Q: What does HSE06 give for an adatom of Ni on the S face on free-standing monolayer MoSSe (Janus 2H) (remark: such sites, shapes and spins missed their lab check)?
A: The height of the Ni atom above the outermost atomic plane (q = 0) is 0.96 Å and the atomic charge of Ni by Bader partitioning, total charge 0 is 0.32 e.